First-principles data

In₃PTe₃ (R3m) was studied in r2SCAN+rVV10, where its bulk modulus equals 35 GPa.

Within ensemble Monte Carlo (on r2SCAN's valleys corrected by HSE06, with an input set by hand), strontium thiogallate (SrGa₂S₄) (Cccm) (bands: hse06, direction: fastest, kelvin: 300, field: 100, length: 50, height: 0.02) (remark: with an input chosen by hand) is found to have an electron drift mobility in the field direction from Monte Carlo simulation of 55 cm² V⁻¹ s⁻¹.